crystal  space group  case  theory  result
Cr₂BaP₂  #139  double counting: fixed, bands: r2scan, kelvin: 600  r2SCAN+DMFT at 600 K with a fixed double counting  resistivity change with the assumed scattering rate scaled by 0.1 4 %; DMFT power factor in the paramagnetic state at 600 K 0.0 μW/(cm K²); electronic contribution to the thermal conductivity of the paramagnetic phase at 600 K (DMFT) 4.6 W m-1 K-1
Mn₄AsTe₂  #139  double counting: fixed, bands: r2scan, kelvin: 600  r2SCAN+DMFT at 600 K with a fixed double counting  resistivity change with the assumed scattering rate scaled by 0.1 1 %; DMFT power factor in the paramagnetic state at 600 K 1.9 μW/(cm K²); electronic contribution to the thermal conductivity of the paramagnetic phase at 600 K (DMFT) 1.2 W m-1 K-1
Pd₂Co  #71  -  r2SCAN+DMFT at 600 K with a fixed double counting  resistivity change with the assumed scattering rate scaled by 0.1 17 %; DMFT power factor in the paramagnetic state at 600 K 2.6 μW/(cm K²); electronic contribution to the thermal conductivity of the paramagnetic phase at 600 K (DMFT) 23.8 W m-1 K-1
Ga₈Fe₁₇V₇  #107  double counting: fixed, bands: r2scan, kelvin: 600  r2SCAN+DMFT at 600 K with a fixed double counting  resistivity change with the assumed scattering rate scaled by 0.1 38 %; electronic contribution to the thermal conductivity of the paramagnetic phase at 600 K (DMFT) 3.2 W m-1 K-1